We ran r²SCAN+SOC on BaPd$_2$Ga (Pmmn, orthorhombic) and found that its ΔE$_f$ is -0.73 eV/atom. We ran N12-SX on a (1 1 0)-oriented surface of RaO (Fm$\bar{3}$m, cubic) (16.0-Å-thick slab) and found that its EA is 1.00 eV. We ran MS1 on a Cr$_{\mathrm{V}}$ center (next to 1 Rh and 13 V) in V$_7$Rh (I4/mmm, tetragonal) (sublattice concentration 1/28) and found that its electronic density of states near the Fermi level (within about 0.4 eV) is 0.948 states/eV per atom. We ran r²SCAN+SOC on a Nb$_{\mathrm{Ru}}$ center in Ru$_2$Al$_3$ (I4/mmm, tetragonal) (sublattice concentration 1/10) (remark: doubtful: it includes the strain energy of another functional's geometry) and found that its substitution energy is 1.79 eV. When Nb4CoP (P4/mcc) is calculated with PBEsol, the electronic density of states near the Fermi level (within about 0.4 eV) is 0.893 states/eV per atom. We ran HSE06 on a (0 1 0)-oriented surface of double perovskite In$_2$MnNiO$_6$ (10.6-Å-thick slab) and found that its surface energy per unit area is 1.38 J/m². We ran r²SCAN+D4 on a neutral Al$_{\mathrm{i}}$ center in ZnAl$_2$Se$_4$ (P$\bar{4}$2m, tetragonal) (relative to the pure elements, supercell of 56 atoms) (remark: doubtful: it includes the strain energy of another functional's geometry) and found that its formation energy E$_f$ is 3.42 eV. We ran HISS+SOC on a (10$\bar{1}$0)-oriented surface of KRhSe$_2$ (P$\bar{3}$m1, trigonal) (13.2-Å-thick slab) and found that its calculated band-gap energy is 1.78 eV. When Zn$_2$Cd$_2$SSe$_2$Te (Amm2, orthorhombic) is calculated with PBEsol+D3(BJ), the electron effective mass m* is 0.07 m_0. When the (10-10) surface of Ca2RhZn3 (P63/mmc) (13.8 Å film) is calculated with r²SCAN+SOC, the vacuum work function is 2.59 eV. When a (1 0 0)-oriented surface of CaAg$_2$GeS$_4$ (I222, orthorhombic) (13.5-Å-thick slab) is calculated with rev-vdW-DF2 (remark: doubtful: it includes the strain energy of another functional's geometry), the surface energy per unit area is 0.37 J/m². When a Ga$_{\mathrm{Ta}}$ center (6-fold site) in epsilon-TaN (P$\bar{6}$2m, hexagonal) (sublattice concentration 1/18) is calculated with PBEsol, the substitution energy is 4.23 eV.